Computed values

We ran r²SCAN on tetragonal YPd₂Al₉ (I4₁/amd) and found that its density of states at the Fermi level is 0.39 per eV per atom.
When cubic PdPtZnAl (F4̄3m) is calculated with r²SCAN, the volume-normalised absorption cross-section of a small spherical particle in water over 400–700 nm is 37 μm²/μm³ and the volume-normalised absorption cross-section of a small spherical particle in water over 700–1350 nm is 1.8 μm²/μm³.
When BiMnSbO6 (P-31c) is calculated with HSE06, the calculated Eg (direct) is 2.59 eV and the calculated band gap in the presence of spin-orbit coupling is 2.27 eV.
When monoclinic C₄H₃KN₂O₂S (P2/c) is calculated with r²SCAN+rVV10, the VB1–VB2 splitting is 0.00 eV.
When rhombohedral BaSrRhZn (R3m) is calculated with r²SCAN+rVV10, the unsigned quadrupole coupling constant (QCC) of Sr is 9.59 MHz, the highest-frequency Sr NQR line is 1.60 MHz, the rhodium electric field gradient (Vzz) is 5.69 ×10²¹ V/m², the Rh quadrupolar asymmetry parameter ηQ is 0.00, the zinc electric field gradient (Vzz) is 8.00 ×10²¹ V/m² and the Zn quadrupolar asymmetry parameter ηQ is 0.00.
We ran r²SCAN on rhombohedral Sc₄NiRh₂Pt (R3̄m) and found that its electron occupation of the 3d subshell per scandium atom is 1.8, its occupied Sc 3d band centre relative to EF is -2.64 eV, its electron occupation of the 3d subshell per nickel atom is 8.9, its occupied Ni 3d band centre relative to EF is -2.13 eV, its electron occupation of the 4d subshell per rhodium atom is 8.4 and its occupied Rh 4d band centre relative to EF is -2.84 eV.
When triclinic NpBr₄Cl₂ (P1̄) is calculated with r²SCAN+rVV10 shifted to the HSE06 gap, the zero-frequency electronic refractive index is 2.35, the optical permittivity ε_opt is 5.52, the refractive index at 589 nm is 3.13, the static electronic birefringence is 0.243, the Δn at 589 nm is 0.554 and the direct absorption onset at α = 1 μm⁻¹ is 1.81 eV.
When orthorhombic CsCuZnSe₂ (Cmme) is calculated with r²SCAN+rVV10 shifted to the HSE06 gap, the refractive index along the a axis at 589 nm is 2.40, the refractive index along the b axis at 589 nm is 2.27 and the refractive index n in the crystallographic c direction at λ = 589 nm is 2.39.
When rhombohedral Hf₂AuP (R3̄m) is calculated with r²SCAN, the interband ε2 at 0.5 eV is 41, the interband ε2 at 0.75 eV is 38, the interband ε2 at 1 eV is 37, the interband ε2 at 1.25 eV is 36, the interband ε2 at 1.5 eV is 36 and the interband ε2 at 2 eV is 17.
When monoclinic SrLaMnSbO₆ (Pc) is calculated with r²SCAN+U, the volume per atom is 13.3 Å³/atom.
When orthorhombic ScPt (Pnma) is calculated with r²SCAN, the density of states at the Fermi level is 0.56 per eV per atom.
When tetragonal BaPtSi₃ (I4mm) is calculated with r²SCAN, the volume per atom is 19.7 Å³/atom.